Task: estimate the DFT (PBEsol) result for La2Rh4Ge3Si in P-4m2.
Answer: DOS within ~0.4 eV of EF 0.600 states/eV per atom

Q: What does DFT (r2SCAN) give for the (100) surface of Cd4SnSe5 in I4/mmm (8.0 Å film)?
A: The electron affinity is 4.05 eV.

Task: estimate the DFT (PBEsol) result for Ba2Sr2Cu in #123.
Answer: single-crystal elastic constant C33 28.27 GPa, single-crystal elastic constant C44 8.72 GPa and Voigt-Reuss-Hill Poisson ratio ν_VRH 0.272

Task: estimate the DFT (PBEsol) result for In2Al8N8SbAs in #81.
Answer: calculated band gap 1.07 eV

Task: estimate the hybrid DFT (HSE06) result for Sc2ZrCo3 in #123.
Answer: calculated band gap 0.00 eV

Q: What does SCAN+rVV10 give for Ta3W in #166?
A: The DOS within ~0.4 eV of EF is 1.042 states/eV per atom.

Task: estimate the MS-B86bl result for a (11-20)-oriented Au2SnSb2 surface in #166 (8.2 Å thick) (remark: doubtful: it includes the strain energy of another functional's geometry).
Answer: surface energy 0.53 J m-2

Task: estimate the DFT (PBEsol) result for CsHg2TlSe4 in #23.
Answer: Hill shear modulus 7.68 GPa, Young's modulus (Voigt–Reuss–Hill average) 19.70 GPa, maximum phonon frequency at Γ (simulation cell) 239.1 cm^-1, median optical transition energy E_med 3.787 eV, Voigt-Reuss-Hill Poisson ratio ν_VRH 0.282 and polycrystalline longitudinal sound velocity 1.968 km s⁻¹

Task: estimate the DFT (PBEsol) result for a (11-20)-cut slab of ordered Sc2In0.5Al0.5 (thickness ~7 Å, Cd replacing the outermost Al atoms).
Answer: average nearest-neighbor distance 2.922 Å, geometric thickness (center to center of the outermost atoms) 5.221 Å and nearest-neighbour distance from a substitution site to the rest of the slab 2.793 Å

Q: What does DFT (PBEsol) give for Ga substituting for Ge in Sn2GeSi9 in P3m1 (1 in 4)?
A: The DOS within ~0.4 eV of EF is 0.122 states/eV per atom.

Task: estimate the HISS result for a (100)-oriented TaB2 surface in #141 (7.9 Å thick).
Answer: workfunction 5.12 eV
In the lab, TaB2 (P6/mmm) shows a work function of 4.09 eV (298 K).

Q: What does PET-MAD-S 1.6 (machine-learned potential) give for As substituting for Sn in Ag2Sn in C2/m (1 in 12)?
A: The substitution energy is 0.26 eV.